Calculated properties

crystal	symmetry	system	theory	remark	result
Ti5CN4	R-3m, no. 166	(10-17) surface	r2SCAN	-	surface energy 1.95 J/m²
Cu2HgSnTe2S2	C2	neutral S vacancy, S-rich	r²SCAN+rVV10	-	formation energy 1.60 eV
chalcopyrite CuGaTe2	-	-	r²SCAN with spin-orbit coupling	-	overall share of the valence edge's spins on one axis in r2SCAN 50 %; spin splitting at the conduction edge in r2SCAN 0.000 meV; linear coefficient of the conduction edge's spin splitting in r2SCAN 0.03 eV Å; share of Rashba's pattern in the conduction edge's spins in r2SCAN 0.00 %; valley splitting of the valence edge in r2SCAN 0.000 meV
ZnIn2GeP4	I-42m	-	r2SCAN	-	static permittivity that screens a point charge 12.7
BiAlTeO6	P312, no. 149	(0001) surface	r²SCAN+rVV10	-	ionization energy 5.49 eV
Sc2Al intermetallic	P6_3/mmc, no. 194	(11-24) surface	r²SCAN+rVV10	-	work function 3.76 eV
calcium scandium oxide (Ca3Sc4O9)	R3, no. 146	-	r2SCAN	-	density 3.57 g/cm³; energy above competing phases 81 meV/atom; cohesive energy 6.55 eV/atom
In4Sb2Se9	P21/m	-	HSE06+D3	-	formation energy -0.52 eV per atom
GdNiGa5	P4/mmm	interstitial H	r2SCAN	-	binding energy of one added H atom -0.54 eV; volume that one added H atom takes up 4.3 Å³; change of the cell's net moment with one H atom added 0.00 μB
Ca2Sn3O8	C2/m	-	an optimally tuned hybrid (PBE-based, with a spin-orbit correction)	-	theoretical excess of the least direct gap over the band gap, by the optimally tuned hybrid 0.28 eV
cerium bismuth sulfide (Ce3Bi2S)	Immm, no. 71	(103) surface	r2SCAN	-	work function 3.19 eV
KLuGe2O6	C2/c	-	r2SCAN	-	bulk modulus 91 GPa
alpha-NdB3O6	-	-	G0W0@r²SCAN	4f levels left out	theoretical band gap by G0W0 8.82 eV
PbGeS2	Pmc2_1, no. 26	-	r²SCAN+rVV10	-	formation energy -0.48 eV per atom
Mg3Zn12GeSe16	I-4m2	-	r²SCANh	-	theoretical band gap 1.29 eV
zirconium nitride (Zr8N5)	P-4m2, no. 115	dilute limit of Th doping	r2SCAN	-	heat of solution of Th on Zr's site 1.07 eV; heat of solution of Th on Zr's site at saturation 1.07 eV; change of volume by one atom of Th on Zr's site 9.9 Å³
LiSbSe2	C2/c, no. 15	-	r²SCAN+rVV10	-	bulk modulus 27 GPa
mercury gold selenide (HgAu2Se2)	C2/m, no. 12	-	G0W0 with spin-orbit coupling	-	theoretical band gap 2.06 eV
dysprosium gold silicide (DyAu2Si2)	I4/mmm, no. 139	-	r2SCAN	-	formation energy -0.60 eV per atom
Rh3Sn7 intermetallic	Im-3m, no. 229	(111) surface, slab: large	BEEF-vdW, on RPBE's structures	-	adsorption energy of H by BEEF-vdW 0.22 eV; adsorption energy of CO by BEEF-vdW -1.25 eV; adsorption energy of H less that of CO by BEEF-vdW 1.48 eV
Ni2Pt3 intermetallic	P-1, no. 2	spin-restricted	r2SCAN	-	density 17.30 g/cm³; cohesive energy 5.29 eV/atom; states at Fermi level 2.122 per eV per atom
lead hafnium fluoride (Pb2HfF8)	C2/m, no. 12	(201) surface	r2SCAN	-	surface energy 0.25 J/m²
Mg2Ni2Ta2O9	P-3c1	(01-12) surface	r²SCAN+U+rVV10	-	semilocal ionisation energy 7.07 eV; semilocal electron affinity 3.09 eV
Sr3Ga2P4	C2/c	(101) surface	r2SCAN	-	ionization energy 3.86 eV